DFT results

1. AuZn(110) [Pm-3m]/Ge2ON2(110) [Cmc21] interface: r2SCAN+rVV10 with HSE06 band edges (remark: this method failed a lab check: a barrier's change between two metals on one substrate) barrier height ΦBn 1.70 eV, barrier height ΦBp 2.75 eV
2. Pt(001) on LaGaO3(120) (orthorhombic perovskite structure): r2SCAN+rVV10 with HSE06 band edges barrier height ΦBn 3.38 eV
3. Au3Cu/ZnO(0001) Schottky contact: r2SCAN with HSE06 band edges (remark: this method failed its lab check) barrier height ΦBn 0.41 eV, barrier height ΦBp 2.09 eV
4. CuAl2(110) [I4/mcm]/CaO2(001) [I4/mmm] interface: r2SCAN+rVV10 with HSE06 band edges (remark: this method failed a lab check: a barrier's change between two metals on one substrate) barrier height ΦBn 2.53 eV, barrier height ΦBp 2.58 eV
5. LaCu2(10-11) [P6/mmm]/La2Si2O7(001) [P21/c] interface: r2SCAN+rVV10 with HSE06 band edges (remark: this method failed a lab check: a barrier's change between two metals on one substrate) barrier height ΦBn 2.39 eV, barrier height ΦBp 4.56 eV
6. Re(0001) in contact with Sr-terminated SrHfO3(010): r2SCAN+rVV10 with HSE06 band edges barrier height ΦBn 2.32 eV
7. ML PdSe2 supported on NiSi2(110): r2SCAN+rVV10 with HSE06 band edges (remark: this method failed a lab check: a barrier's change between two contacts, against spectra) barrier height ΦBn 0.923 eV, barrier height ΦBp 1.322 eV
8. Ti2AlC(0001) [P63/mmc]/InAs(110) [F-43m] interface: r2SCAN+rVV10 with HSE06 band edges (remark: this method failed a lab check: a barrier's change between two metals on one substrate) barrier height ΦBn -0.60 eV, barrier height ΦBp 0.89 eV
9. Mo(110) in contact with TeO2(101): r2SCAN+rVV10 with HSE06 band edges (remark: the interface didn't stay intact) barrier height ΦBn 1.76 eV
10. ZrW2(100) [Fd-3m]/BaMoO4(001) [I41/a] interface: r2SCAN+rVV10 with HSE06 band edges (remark: this method failed a lab check: a barrier's change between two metals on one substrate) barrier height ΦBn 0.77 eV, barrier height ΦBp 4.76 eV
11. Fe(100) [Im-3m]/CdTe(100) [F-43m] interface: r2SCAN+rVV10 with HSE06 band edges (remark: this method failed a lab check: a barrier's change between two metals on one substrate) barrier height ΦBn 0.62 eV, barrier height ΦBp 0.67 eV; vs measured: Fe on CdTe: Schottky barrier for electrons 0.78 eV (300 K, n-type, highest reported value)
12. Pt(110) [Fm-3m]/HfGeTe4(010) [Cmc21] interface: r2SCAN+rVV10 with HSE06 band edges (remark: this method failed a lab check: a barrier's change between two metals on one substrate) barrier height ΦBn 0.30 eV, barrier height ΦBp 0.35 eV
13. LaCu2/ZnO(0001) Schottky contact: r2SCAN with HSE06 band edges (remark: this method failed its lab check) barrier height ΦBn 0.04 eV, barrier height ΦBp 2.46 eV
14. PtSn4/Ga2AsSb(001) Schottky contact: r2SCAN with HSE06 band edges (remark: this method failed its lab check) barrier height ΦBn 0.18 eV, barrier height ΦBp 0.23 eV
15. CoSn2 on GaAs(001): r2SCAN with HSE06 band edges (remark: this method failed its lab check) barrier height ΦBn 0.70 eV, barrier height ΦBp 0.53 eV
16. PdSn3/CdTe(001) Schottky contact: r2SCAN with HSE06 band edges (remark: this method failed its lab check) barrier height ΦBn 0.29 eV, barrier height ΦBp 0.96 eV
17. I4/mmm Gd2BiO2(001) on Cmcm SnSe(010): r2SCAN+rVV10 with HSE06 band edges (remark: this method failed a lab check: a barrier's change between two metals on one substrate; 4f levels left out) barrier height ΦBn -0.21 eV, barrier height ΦBp 0.69 eV
18. TaSn2/6H-SiC(000-1) Schottky contact: r2SCAN with HSE06 band edges (remark: this method failed its lab check) barrier height ΦBn 2.22 eV, barrier height ΦBp 0.69 eV
19. CuAl2(101) [I4/mcm]/Si3N4(10-10) [P63/m] interface: r2SCAN+rVV10 with HSE06 band edges (remark: this method failed a lab check: a barrier's change between two metals on one substrate) barrier height ΦBn 3.76 eV, barrier height ΦBp 2.03 eV
20. HfN(111)/GaN(0001) interface with Be substituted for Ga, at a coverage of 2.85 × 10¹⁴ atoms cm⁻²: DFT (r2SCAN) (remark: another sort of site lies lower; the cell has a built-in field; a lone dopant may differ; an idealized interface; this method failed its lab check on Si and Ge) ΦBn 1.33 eV, p-type SBH 1.02 eV
21. Tl(0001) [P63/mmc]/CuPN2(100) [I-42d] interface: r2SCAN+rVV10 with HSE06 band edges (remark: this method failed a lab check: a barrier's change between two metals on one substrate) barrier height ΦBn 2.13 eV, barrier height ΦBp 1.16 eV
22. In(001) [I4/mmm]/CuBSe2(103) [I-42d] interface: r2SCAN+rVV10 with HSE06 band edges (remark: this method failed a lab check: a barrier's change between two metals on one substrate) barrier height ΦBn 1.16 eV, barrier height ΦBp 1.19 eV
23. Pd2Ge/InAs(001) Schottky contact: r2SCAN with HSE06 band edges (remark: this method failed a lab check: a barrier's change between two contacts on one III–V crystal; this method failed a lab check: a barrier's change between two nitrides or other such compounds on Si or Ge) barrier height ΦBn -0.42 eV, barrier height ΦBp 0.67 eV
24. Rh(111) on PbF2(111) (fluorite structure): r2SCAN+rVV10 with HSE06 band edges barrier height ΦBn 2.70 eV